Computed values

Within r²SCAN+U, monoclinic iron dioxide in C2/m is found to have a modulus of elasticity in shear of 53 GPa and a Young's modulus of 127 GPa.
Within r²SCAN+rVV10, trigonal Mg2Sb3B4F25 in P3 is found to have a modulus of elasticity in shear of 9 GPa and a Young's modulus of 25 GPa.